Zr3Ti2Au3 (P63/mcm) was studied in r2SCAN, where its 11 component of the elastic stiffness tensor in Voigt notation equals 206 GPa, its 12 component of the elastic stiffness tensor in Voigt notation equals 119 GPa, its 13 component of the elastic stiffness tensor in Voigt notation equals 95.2 GPa, its 33 component of the elastic stiffness tensor in Voigt notation equals 217 GPa and its 44 component of the elastic stiffness tensor in Voigt notation equals 47.8 GPa.
RhSb (P63/mmc) was studied in r2SCAN, where its σ_abs/V for a small spherical nanoparticle in water at λ = 400–700 nm equals 22 μm²/μm³ and its σ_abs/V for a small spherical nanoparticle in water at λ = 700–1350 nm equals 6.8 μm²/μm³.